DFT results

According to ωB97M-V/C-PCM//B3LYP-D4, the oxidative attack of H2SO5 on the Si–Ge bond of the Si(GeH3)(OH)2–GeH3 cluster model of SiGe in water (3 further explicit waters, etchant at 1 mol/L, its parts already together, multistep oxidation) (remark: this method missed its lab check; the change with temperature is unreliable; ωB97M-V's barriers for Ge and SiGe are far above those from measured etch rates) has a log10 of the Eyring rate constant per bond (s⁻¹) at 80 °C and 1 M preassociated etchant of -0.5 and a log10 of the Eyring rate constant per bond (s⁻¹) at 130 °C and 1 M preassociated etchant of 0.0.